Calculated properties

formula	case	functional	remark	center of the conduction-band V d level relative to the valence band edge [eV]	conduction-band V d-level bottom (VBM set to zero) [eV]	top of the V-derived d level resonant in the conduction band, referenced to E$_{v}$ [eV]	electron filling of the vanadium d level resonant with the conduction band [%]	V character of the V d level in the conduction band [%]
V-doped 2H-MoS$_{2}$ (P63/mmc, 12.5% of Mo sites substituted, 2.3×10²¹ cm⁻³)	bulk layered material, ordered neutral dopants, lattice constants fixed at pristine r2SCAN+rVV10 values, SOC neglected	r²SCAN on r²SCAN+rVV10 geometries	not checked against measurements	1.64	0.990	2.26	0.0	38